formula	space group	case	theory	length of the most stretched Zn–Se bond at 0% shear strain [Å]	length of the most stretched Zn–Se bond at 1.4% shear strain [Å]	length of the most stretched Zn–Se bond at 3.5% shear strain [Å]	length of the most stretched Zn–Se bond at 7% shear strain [Å]	length of the most stretched Zn–Se bond at 10.5% shear strain [Å]	length of the most stretched Zn–Se bond at 14% shear strain [Å]
cubic ZnSe	F-43m	(111)[1-10] shear loading, all other σij = 0	r2SCAN meta-GGA	2.454	2.455	2.455	2.458	2.464	2.471